Computed values

| crystal | space group | functional | remark | magnetic moment per atom [μB per atom] |
|---|---|---|---|---|
| ZrMnSi | P-62m | r2SCAN | - | 0.89 |
| FePtInO5 | P1 | r²SCAN+U | - | 0.00 |
| Os2TiGe | Fm-3m | r2SCAN | - | 0.00 |
| La4AsO2 | P3 | r²SCAN+rVV10 | - | 0.02 |
| Cu4Ti3O8 | R-3m | r2SCAN | - | 0.00 |
| ZnPtCrO3 | P3m1 | r²SCAN+U | the magnetic order is undecided | 0.50 |
| K2BaTiS5 | P21 | rev-vdW-DF2 | - | 0.00 |
| Mn6Cu2Ga | I4/mmm | r2SCAN | - | 0.00 |
| W3Ge2 | P21/m | r2SCAN | - | 0.00 |
| Ca6MnBi3N2 | I4/mmm | r²SCAN+rVV10 | the magnetic order is undecided | 0.35 |
| Zr2TaFe6 | P-3m1 | r2SCAN | - | 1.23 |
| Ni2Pd2Au | P-3m1 | r2SCAN | - | 0.00 |
| OsSbSe | P21 | r²SCAN+rVV10 | - | 0.00 |
| Sn5C | P-1 | r2SCAN | - | 0.00 |
| RuIrO5 | C2/m | r²SCAN+rVV10 | - | 0.00 |
| Cr2GaGe | P21/m | r2SCAN | - | 0.00 |
| MnAu6Zn | P6/mmm | r2SCAN | - | 0.55 |
| Pt2TeSe4 | Fd-3m | r²SCAN+rVV10 | - | 0.00 |
| La2V2Ge3 | Cmcm | r2SCAN | - | 0.00 |
| TeSeO | R-3m | r²SCAN+rVV10 | - | 0.00 |
| PdVSe4 | P-3m1 | PBEsol | the magnetic order is undecided | 0.20 |
| Sc2RhSb | Fm-3m | r2SCAN | - | 0.00 |
| BeSi3O | P1 | r2SCAN | - | 0.00 |
| ordered Na0.5Li1.5Bi | P-3m1 | optB86b-vdW | - | 0.00 |